{"compound": "chromous sulfide", "space_group": "C2/c, monoclinic", "method": "BLYP", "spin magnetic moment of Cr [μB]": 3.19, "expt.": "ordered moment = 3.4 μB (for Cr, 77 K)"}
{"compound": "defect chalcopyrite mercury gallium sulfide", "space_group": "I-4, tetragonal", "method": "LAK", "length of lattice vector a [Å]": 5.668, "c [Å]": 10.387, "expt.": "a = 5.507, c = 10.23 Å (tetragonal)"}
{"compound": "galenobismutite (Bi2PbS4)", "method": "revPBE, Reuss's bound, as under hydrostatic pressure", "remark": "it relaxed far from the starting structure", "compression modulus [GPa]": 19, "expt.": "bulk modulus = 43.9 GPa (galenobismutite, single crystal, single-crystal X-ray diffraction)"}
{"compound": "Ca2Mg5Si8O22(OH)2", "space_group": "C2/m", "method": "hybrid DFT (HSE06)", "theoretical minimum direct energy gap [eV]": 6.85}